- cubic Au2Pb [Fd-3m], r2SCAN lattice parameters and atomic positions: LAK average carrier speed at the Fermi level 6.41 ×10⁵ m/s
- Zr2SnC MAX phase [P63/mmc], r2SCAN structure: PBEsol average carrier speed at the Fermi level 6.66 ×10⁵ m/s
- Zr5Sn3 [P63/mcm], r2SCAN structure: r2SCAN with spin–orbit coupling average carrier speed at the Fermi level 3.55 ×10⁵ m/s
- orthorhombic C4Lu4Ni13 [Cmmm], r2SCAN-relaxed structure, c < a < b: r²SCAN average carrier speed at the Fermi level 2.37 ×10⁵ m/s
- orthorhombic IrSnY [Pnma], r²SCAN geometry, b < a < c setting: LAK average carrier speed at the Fermi level 5.58 ×10⁵ m/s
- tetragonal CdGe2Y2 [P4/mbm], r2SCAN lattice parameters and atomic positions: PBEsol average carrier speed at the Fermi level 4.99 ×10⁵ m/s
- LaMg2Cu9 [P63/mmc], r2SCAN structure: r²SCAN average carrier speed at the Fermi level 4.79 ×10⁵ m/s
- eta-MgZn2, r2SCAN lattice parameters and atomic positions: HSE06 average carrier speed at the Fermi level 9.77 ×10⁵ m/s
- cubic AsPdS [P2_13], r2SCAN lattice parameters and atomic positions: LAK average carrier speed at the Fermi level 3.64 ×10⁵ m/s
- cubic AlPd [P2_13], r2SCAN lattice parameters and atomic positions: r2SCAN with spin–orbit coupling average carrier speed at the Fermi level 6.58 ×10⁵ m/s
- C36 NbZn2 [P63/mmc], r2SCAN structure: PBEsol average carrier speed at the Fermi level 3.44 ×10⁵ m/s
- rhombohedral Ni4Ti3 [R-3], r2SCAN lattice parameters and atomic positions: r²SCAN average carrier speed at the Fermi level 2.25 ×10⁵ m/s